Task: estimate the r2SCAN result for Ir6LiAl5 (Cmmm) (uniaxial strain ∥ [001]: +1.5%, transverse dimensions constant).
Answer: mean distance to the nearest neighbour 2.571 Å, shortest distance from Li to its first shell of neighbours 2.597 Å and longest distance from Li to its first shell of neighbours 2.601 Å

Q: What does PBEsol give for Ni3Cd (I4/mmm) (same cell size and shape as Ni3Zn)?
A: The mean distance to the nearest neighbour is 2.481 Å and the mean distance from the Cd site to its 12 nearest neighbours is 2.489 Å.

Task: estimate the PBEsol result for KMgCuSe2 (P2/c) (on the lattice of KMgCuS2).
Answer: mean distance to the nearest neighbour 2.489 Å and mean distance from the Se site to its first shell of neighbours 2.228 Å

Q: What does r2SCAN+rVV10 give for BiAs2InSe2Te4 (Pm) (+3% biaxial strain in the (001) plane, other dimensions held)?
A: The mean distance to the nearest neighbour is 2.789 Å, the shortest distance from Bi to its first shell of neighbours is 2.982 Å and the longest distance from Bi to its first shell of neighbours is 3.296 Å.

Q: What does r2SCAN give for Ga3AlPAs3 (P3m1) ((10-10) in-plane biaxial strain of +2%, no out-of-plane cell relaxation)?
A: The mean distance to the nearest neighbour is 2.441 Å, the shortest distance from P to its first shell of neighbours is 2.411 Å and the longest distance from P to its first shell of neighbours is 2.441 Å.

Q: What does PBEsol give for Mn8Co10NiPd (I4/mmm) (+2.4% biaxial strain in the (001) plane, other dimensions held)?
A: The mean distance to the nearest neighbour is 2.458 Å, the shortest distance from Ni to its first shell of neighbours is 2.561 Å and the longest distance from Ni to its first shell of neighbours is 2.907 Å.

Task: estimate the r2SCAN result for bismuth dioxide (C2/c) ((001) in-plane biaxial strain of +3%, no out-of-plane cell relaxation).
Answer: mean distance to the nearest neighbour 2.134 Å, shortest distance from Bi to its first shell of neighbours 2.117 Å and longest distance from Bi to its first shell of neighbours 2.332 Å

Task: estimate the r2SCAN result for TaNi6Si (P4/mmm) (same cell size and shape as TaNi6Ga).
Answer: mean distance to the nearest neighbour 2.498 Å and mean distance from the Si site to its 12 nearest neighbours 2.504 Å

Task: estimate the rev-vdW-DF2 result for a nanosheet of Cd2SeTe.
Answer: mean distance to the nearest neighbour 2.825 Å, height between the outermost atoms 9.852 Å, lattice constant a 4.049 Å and mean distance from the Cd site to its first shell of neighbours 2.851 Å

Q: What does r2SCAN give for Ti3Mo5 (P4/mmm) (on the lattice of Ti3Co5)?
A: The mean distance to the nearest neighbour is 2.544 Å and the mean distance from the Mo site to its 14 nearest neighbours is 2.722 Å.

Task: estimate the PBEsol result for Sr2SiCN4 (C2/m) (-2.4% biaxial strain in the (001) plane, other dimensions held).
Answer: mean distance to the nearest neighbour 1.686 Å, shortest distance from C to its first shell of neighbours 1.237 Å and longest distance from C to its first shell of neighbours 1.237 Å

Q: What does PBEsol give for Fe3PtNi4 (Pmmm) (uniaxial strain ∥ [100]: +1%, transverse dimensions constant)?
A: The mean distance to the nearest neighbour is 2.491 Å, the shortest distance from Ni to its first shell of neighbours is 2.479 Å and the longest distance from Ni to its first shell of neighbours is 2.583 Å.

Q: What does PBEsol give for Nb3CrAl2B2 (P3m1) (same cell size and shape as Nb3CrAl2C2)?
A: The mean distance to the nearest neighbour is 2.275 Å and the mean distance from the B site to its 6 nearest neighbours is 2.145 Å.

Task: estimate the PBEsol result for Cr3Te4 (R-3) (same cell size and shape as Mo3Te4).
Answer: mean distance to the nearest neighbour 2.559 Å and mean distance from the Cr site to its 9 nearest neighbours 2.599 Å

Task: estimate the r2SCAN result for Mg4Sn3 (Immm) (+3.6% shear strain between [100] and [010]).
Answer: mean distance to the nearest neighbour 3.085 Å, shortest distance from Mg to its first shell of neighbours 3.038 Å and longest distance from Mg to its first shell of neighbours 3.341 Å

Task: estimate the r2SCAN result for AgCuAu2Sn2 (Immm) (+2% uniaxial strain along [100], other dimensions held).
Answer: mean distance to the nearest neighbour 2.763 Å, shortest distance from Cu to its first shell of neighbours 2.766 Å and longest distance from Cu to its first shell of neighbours 3.030 Å